First-principles data

* polar orthorhombic (Pca21) Hf0.5Zr0.5O2 with La on 6.25% of the cation sites and compensating vacancies on 1.56% of the O sites, stress-free, one quasi-random Hf15Zr15La2O63 cell, single domain, axis 1 the long one and 3 along the polarization as counted from fluorite: r2SCAN (remark: not checked against measurements) e33 -1.38 C/m², e31 -1.87 C/m², e32 -1.73 C/m², e15 -0.38 C/m², e24 0.61 C/m²
* polar o-phase of ZrO2 (Pca2₁), (111) film at +1% biaxial strain, single domain, axis 1 the long one and 3 along the polarization as counted from fluorite: r2SCAN (remark: not checked against measurements) e33 -1.44 C/m², e31 -2.37 C/m², e32 -1.98 C/m², e15 -0.39 C/m², e24 0.74 C/m²
* wurtzite-type GaN with magnesium substituted on 25% and niobium on 12.5% of the cation sites, stress-free, one quasi-random Ga30Mg12Nb6N48 cell, single domain: r2SCAN (remark: not checked against measurements) e33 1.18 C/m², e31 -0.38 C/m², e15 -0.22 C/m², piezoelectric stress constant e31,f of a clamped thin film -0.83 C/m²
* polar orthorhombic (Pca21) ZrO2 with Ce on 6.25% of the cation sites, with the dopants filling adjacent cation planes in turn, normal to the polar phase's c axis, stress-free, Zr30Ce2O64 cell, single domain, axis 1 the long one and 3 along the polarization as counted from fluorite: PBEsol (remark: not checked against measurements) e33 -1.72 C/m², e31 -1.52 C/m², e32 -1.88 C/m², e15 -0.21 C/m², e24 0.78 C/m²
* gadolinium-doped wurtzite GaN (8.33% of cation sites), (0001) film at -3% biaxial strain, one quasi-random Ga44Gd4N48 cell, single domain: r²SCAN+rVV10 (remark: not checked against measurements) e33 0.52 C/m², e31 -0.70 C/m², e15 -0.51 C/m², piezoelectric stress constant e31,f of a clamped thin film -0.86 C/m²
* wurtzite-type GaN with beryllium substituted on 16.7% and silicon on 16.7% of the cation sites, stress-free, one quasi-random Ga32Be8Si8N48 cell, single domain: r2SCAN (remark: not checked against measurements) e33 0.56 C/m², e31 -0.22 C/m², e15 -0.15 C/m², piezoelectric stress constant e31,f of a clamped thin film -0.35 C/m²
* polar orthorhombic (Pca21) HfO2 with Ce on 12.5% of the cation sites, (111) film at +2% biaxial strain, one quasi-random Hf28Ce4O64 cell, single domain, axis 1 the long one and 3 along the polarization as counted from fluorite: PBEsol (remark: not checked against measurements) e33 -1.44 C/m², e31 -2.33 C/m², e32 -1.50 C/m², e15 -0.36 C/m², e24 0.65 C/m²
* calcium-doped wurtzite ZnO (8.33% of cation sites), (0001) film at -2% biaxial strain, one quasi-random Zn44Ca4O48 cell, single domain: PBEsol (remark: not checked against measurements) e33 1.06 C/m², e31 -0.75 C/m², e15 -0.56 C/m², piezoelectric stress constant e31,f of a clamped thin film -1.29 C/m²